According to HSE06 hybrid DFT, CsLiZnO2 (space group I-4m2) (remark: doubtful: it includes the strain energy of another functional's geometry) has an enthalpy of formation of -1.56 eV atom⁻¹.

According to WC, Hf2AlC (space group R-3m) has an enthalpy of formation of -0.73 eV atom⁻¹.